Calculated properties

Q: What does DFT (r2SCAN) give for H1 In1 O2 [Pmn2_1, #31]?
A: The hole eff. mass (directional harmonic avg.) is 1.120 m_e.

Q: What does DFT (LDA) give for Ge1 I3 Tl1 [R3m, #160] (-0.8% [0001] uniaxial strain)?
A: The hole eff. mass (directional harmonic avg.) is 0.227 m_e.

Task: estimate the DFT-PBE result for β-BiF3 (under biaxial strain of -1.5% in the (001) plane) (remark: doubtful).
Answer: hole eff. mass (directional harmonic avg.) 4.029 m_e

Q: What does rev-vdW-DF2 give for Cr1 Mo1 S2 Se2 [P3m1, #156] (under biaxial strain of -2.4% in the (0001) plane)?
A: The hole eff. mass (directional harmonic avg.) is 2.459 m_e, the ΔE vs. the undeformed cell is 16.03 meV atom⁻¹ and the mean in-plane normal stress in the tension-positive convention is -5.915 GPa.

Q: What does GLLB-SC give for Nb1 O4 Sc1 [P-4m2, #115] (P = 2 GPa)?
A: The hole eff. mass (directional harmonic avg.) is 1.631 m_e.

Task: estimate the DFT-PBE result for CdZnS2 [Ima2] (-1.5% biaxial strain in the (100) plane).
Answer: hole eff. mass (directional harmonic avg.) 0.374 m_e, ΔE vs. the undeformed cell 3.760 meV atom⁻¹ and mean in-plane normal stress in the tension-positive convention -1.577 GPa

Task: estimate the rSCAN result for Pt3HgO6 [Cmmm] (remark: doubtful).
Answer: hole eff. mass (directional harmonic avg.) 0.573 m_e

Q: What does PBE+D3(BJ) give for Hf1 S1 Se1 [Pm, #6] (under biaxial strain of -0.5% in the (001) plane) (remark: doubtful: the gap is so narrow that the bands may be inverted)?
A: The hole eff. mass (directional harmonic avg.) is 0.262 m_e.

Q: What does DFT-PBE give for Al1 P1 Pd2 Ti2 [R3m, #160]?
A: The hole eff. mass (directional harmonic avg.) is 0.784 m_e.

Task: estimate the revTPSS result for LiBiO3 [R-3c] (at 7.5 GPa) (remark: doubtful).
Answer: hole eff. mass (directional harmonic avg.) 2.414 m_e

Q: What does DFT (r2SCAN) give for O6 Sn1 Sr2 Ti1 [I4/m, #87] (+3% [001] uniaxial strain) (remark: doubtful)?
A: The hole eff. mass (directional harmonic avg.) is 1.605 m_e.

Task: estimate the DFT-PBEsol result for ordered Mg0.5Zn0.5O [Cm, #8].
Answer: hole eff. mass (directional harmonic avg.) 0.843 m_e